1. β-Si3N4(0001) with 6.0 F and 6.0 NH per nm², surface F atom (bonded to Si, and to Al of the adsorbate; 0.1 Å below the adsorbate-free surface's top heavy atom) beside reacted AlMe2(OiPr) (split into C4H10AlFO (with F from the slab, on F) and CH3 (on Si)), coverage 0.67 per nm²: r²SCAN+rVV10 (remark: other products may be lower) bond length d(F-Si) 1.66 Å, interatomic distance of the F-Al bond (substrate to adsorbate) 1.89 Å
2. non-crystalline SiO2 carrying 4.1 Si-CH3 terminations per nm² of surface, F atom (bonded to Si of the surface) of reacted XeF2 (split into Xe (with no bond to the surface), CH3F (with CH3 from the slab, with no bond to the surface) and F (on Si)), coverage 0.69 per nm²: r²SCAN+rVV10 (remark: one small patch, and a learned potential made the glass; other products may be lower) adsorbate–surface F–Si bond length 1.59 Å, height along the surface normal, measured from the adsorbate-free slab's topmost heavy atom -0.1 Å
3. diamond cubic Si in Fd-3m, S on Si's site next to interstitial F, charge +1, C1 symmetry: r2SCAN meta-GGA F-Si bond distance at the defect in the 64-site cell with one k-point 1.619 Å, ⟨d(S–Si)⟩ (defect S, 3 neighbors, 64-site cell, 1 k-point) 2.297 Å, total spin moment m_spin 0 Bohr magnetons
4. bare NiSi(010), in the setting Pnma, whose b is the shortest axis, F atom (bonded to Si of the surface) of reacted CF3 (split into CF2 (on Si) and F (on Si)), coverage 0.89 per nm²: r²SCAN+rVV10 (remark: the thin slab distorts; the surface is metastable, as it has a lower form; other products may be lower) adsorbate–surface F–Si bond length 1.61 Å, height along the surface normal, measured from the adsorbate-free slab's topmost heavy atom 1.6 Å
5. 4H-SiC in P63mc, F on C's site, 4H polytype, charge 0, Cs symmetry: HSE06 at r²SCAN's lattice d(F–Si) at the defect 1.652 Å